First-principles data

Crystal; System; Method; Remark; log10 of the W(110)/Si3N4 uptake rate ratio at 150 °C; log10 of the W(110)/Si3N4 uptake rate ratio at 250 °C; log10 of the W(110)/Si3N4 uptake rate ratio at 350 °C
uncovered W(110) vs. NH2/NH-terminated amorphous Si3N4 (4.3 and 4.3 per nm² respectively); "initial uptake of HfCl4 after the inhibitor 1,3-diisopropylimidazol-2-ylidene (100 Pa; a full layer wherever it stays), precursor supplied at 10 Pa"; transition-state theory on rev-vdW-DF2//r²SCAN+rVV10 (no better than guessing on published processes); "this method missed its lab check on sticking probabilities; first steps on ideal surfaces, not a film's selectivity; one patch of a glass that a learned potential made; the slab has a lower form; this approach missed its lab check on selectivity; uptake on Si3N4 may be too high; uptake on W(110) may be too high"; 0.0; 0.0; -0.5